Simulation summary

compound & symmetry & method & result \\
\hline
K$_{2}$Ni$_{3}$Te$_{4}$ & Fmmm, No. 69 & r2SCAN+rVV10 & mean Bader basin volume (K) 22.4 Å³; mean Bader basin volume (Ni) 16.9 Å³; mean Bader basin volume (Te) 36.7 Å³ \\
Ba$_{2}$MoF$_{8}$ & C2/m, No. 12 & r2SCAN+U & mean Bader basin volume (Ba) 24.5 Å³; mean Bader basin volume (Mo) 10.7 Å³; mean Bader basin volume (F) 16.7 Å³ \\
V$_{2}$Ni$_{6}$Ru & C2/m, No. 12 & DFT-r2SCAN & mean Bader basin volume (V) 9.1 Å³; mean Bader basin volume (Ni) 11.4 Å³; mean Bader basin volume (Ru) 15.0 Å³ \\
Sr2PdO4 & Pbam & DFT-r2SCAN & mean Bader basin volume (Sr) 16.4 Å³; mean Bader basin volume (Pd) 12.3 Å³; mean Bader basin volume (O) 13.5 Å³ \\
La2NiGe2 & C2/m & DFT-r2SCAN & mean Bader basin volume (La) 23.5 Å³; mean Bader basin volume (Ni) 18.5 Å³; mean Bader basin volume (Ge) 25.7 Å³ \\
Hf$_{6}$FeRu$_{5}$ & Immm, No. 71 & DFT-r2SCAN & mean Bader basin volume (Hf) 13.0 Å³; mean Bader basin volume (Fe) 16.6 Å³; mean Bader basin volume (Ru) 21.1 Å³ \\
Pd$_{4}$Ag$_{7}$Au & P$\bar{1}$, No. 2 & DFT-r2SCAN & mean Bader basin volume (Pd) 16.7 Å³; mean Bader basin volume (Ag) 15.9 Å³; mean Bader basin volume (Au) 18.8 Å³ \\
NbCo$_{2}$Ir & P4/mmm, No. 123 & DFT-r2SCAN & mean Bader basin volume (Nb) 11.8 Å³; mean Bader basin volume (Co) 11.3 Å³; mean Bader basin volume (Ir) 17.8 Å³ \\
Li$_{2}$PbSiSe$_{2}$S$_{2}$ & C2, No. 5 & DFT-r2SCAN & mean Bader basin volume (Li) 3.9 Å³; mean Bader basin volume (Pb) 26.0 Å³; mean Bader basin volume (Si) 6.7 Å³; mean Bader basin volume (Se) 35.9 Å³; mean Bader basin volume (S) 32.4 Å³ \\
KAg$_{2}$IrF$_{8}$ & P2/m, No. 10 & DFT-r2SCAN & mean Bader basin volume (K) 18.1 Å³; mean Bader basin volume (Ag) 18.5 Å³; mean Bader basin volume (Ir) 12.1 Å³; mean Bader basin volume (F) 13.7 Å³ \\
C$_{4}$H$_{12}$Cl$_{2}$CuN$_{20}$ & P4nc, No. 104 & r2SCAN+rVV10 & mean Bader basin volume (Cu) 9.4 Å³; mean Bader basin volume (C) 4.9 Å³; mean Bader basin volume (N) 13.1 Å³; mean Bader basin volume (H) 2.7 Å³; mean Bader basin volume (Cl) 27.1 Å³ \\
Sr2ZnWO6 & P21/c & DFT-r2SCAN & mean Bader basin volume (Sr) 15.8 Å³; mean Bader basin volume (Zn) 8.4 Å³; mean Bader basin volume (W) 8.4 Å³; mean Bader basin volume (O) 12.8 Å³ \\
Cs$_{3}$Cu$_{2}$CdBr$_{9}$ & P$\bar{3}$m1, No. 164 & r2SCAN+U+rVV10 & mean Bader basin volume (Cs) 35.1 Å³; mean Bader basin volume (Cu) 12.0 Å³; mean Bader basin volume (Cd) 16.6 Å³; mean Bader basin volume (Br) 32.7 Å³ \\
Eu$_{2}$ZnSi$_{2}$O$_{7}$ & P$\bar{4}$2$_{1}$m, No. 113 & DFT-r2SCAN & mean Bader basin volume (Eu) 18.8 Å³; mean Bader basin volume (Zn) 10.5 Å³; mean Bader basin volume (Si) 2.9 Å³; mean Bader basin volume (O) 15.8 Å³ \\
SrNi$_{3}$Cu$_{9}$ & C2/m, No. 12 & DFT-r2SCAN & mean Bader basin volume (Sr) 16.1 Å³; mean Bader basin volume (Ni) 12.5 Å³; mean Bader basin volume (Cu) 12.9 Å³ \\
PdSeS & P2$_{1}$2$_{1}$2$_{1}$, No. 19 & r2SCAN+rVV10 & mean Bader basin volume (Pd) 18.3 Å³; mean Bader basin volume (Se) 22.5 Å³; mean Bader basin volume (S) 20.8 Å³ \\
C22H27Cl2NPb & C2 & r2SCAN+rVV10 & mean Bader basin volume (N) 7.3 Å³; mean Bader basin volume (H) 6.4 Å³; mean Bader basin volume (Pb) 21.2 Å³; mean Bader basin volume (C) 11.3 Å³; mean Bader basin volume (Cl) 34.3 Å³ \\
YbYGe$_{2}$O$_{7}$ & C2, No. 5 & DFT-r2SCAN & mean Bader basin volume (Yb) 12.9 Å³; mean Bader basin volume (Y) 13.2 Å³; mean Bader basin volume (Ge) 7.6 Å³; mean Bader basin volume (O) 15.9 Å³ \\
Pd3Ag4 & Immm & DFT-r2SCAN & mean Bader basin volume (Pd) 16.6 Å³; mean Bader basin volume (Ag) 15.8 Å³ \\
CmHO & F$\bar{4}$3m, No. 216 & DFT-r2SCAN & mean Bader basin volume (Cm) 17.9 Å³; mean Bader basin volume (O) 14.5 Å³; mean Bader basin volume (H) 8.4 Å³ \\
Pd$_{5}$Ag$_{2}$Au$_{5}$ & C2/m, No. 12 & DFT-r2SCAN & mean Bader basin volume (Pd) 15.6 Å³; mean Bader basin volume (Ag) 15.0 Å³; mean Bader basin volume (Au) 17.6 Å³ \\
KSb(CO3)2 & C2/c & DFT-r2SCAN & mean Bader basin volume (K) 20.7 Å³; mean Bader basin volume (Sb) 19.4 Å³; mean Bader basin volume (C) 3.3 Å³; mean Bader basin volume (O) 16.3 Å³ \\
La$_{2}$Ag$_{2}$Al$_{3}$ & C2/m, No. 12 & DFT-r2SCAN & mean Bader basin volume (La) 24.0 Å³; mean Bader basin volume (Ag) 26.2 Å³; mean Bader basin volume (Al) 19.4 Å³ \\
Mg$_{4}$PtAg$_{2}$ & R$\bar{3}$m, No. 166 & DFT-r2SCAN & mean Bader basin volume (Mg) 7.0 Å³; mean Bader basin volume (Pt) 32.7 Å³; mean Bader basin volume (Ag) 36.1 Å³ \\
Ba$_{2}$RhO$_{5}$ & Pnma, No. 62 & DFT-r2SCAN & mean Bader basin volume (Ba) 22.4 Å³; mean Bader basin volume (Rh) 9.6 Å³; mean Bader basin volume (O) 13.0 Å³ \\
bismuth tellurobromide (BiTeBr) & P3m1, No. 156 & r2SCAN+rVV10 & mean Bader basin volume (Bi) 26.0 Å³; mean Bader basin volume (Te) 41.8 Å³; mean Bader basin volume (Br) 37.4 Å³ \\
Ca8B3N8 & C2/m & DFT-r2SCAN & mean Bader basin volume (Ca) 13.8 Å³; mean Bader basin volume (B) 3.6 Å³; mean Bader basin volume (N) 18.9 Å³ \\
Ca$_{3}$Cu$_{2}$Zn$_{2}$P$_{4}$ & P$\bar{3}$m1, No. 164 & DFT-r2SCAN & mean Bader basin volume (Ca) 13.2 Å³; mean Bader basin volume (Cu) 16.0 Å³; mean Bader basin volume (Zn) 14.0 Å³; mean Bader basin volume (P) 26.3 Å³ \\
Pb2Mn2O5 & Pnma & r2SCAN+U & mean Bader basin volume (Pb) 20.8 Å³; mean Bader basin volume (Mn) 8.3 Å³; mean Bader basin volume (O) 12.5 Å³ \\
Ba$_{6}$PoSe$_{5}$ & C2/m, No. 12 & r2SCAN+rVV10 & mean Bader basin volume (Ba) 28.9 Å³; mean Bader basin volume (Po) 55.3 Å³; mean Bader basin volume (Se) 44.5 Å³ \\
Ti2Co2PdAl5 & P4/mbm & DFT-r2SCAN & mean Bader basin volume (Ti) 11.0 Å³; mean Bader basin volume (Co) 23.8 Å³; mean Bader basin volume (Pd) 23.0 Å³; mean Bader basin volume (Al) 9.9 Å³ \\
Ba$_{2}$ScPd$_{4}$Sb$_{3}$ & P$\bar{4}$m2, No. 115 & DFT-r2SCAN & mean Bader basin volume (Ba) 26.1 Å³; mean Bader basin volume (Sc) 13.6 Å³; mean Bader basin volume (Pd) 23.8 Å³; mean Bader basin volume (Sb) 27.0 Å³ \\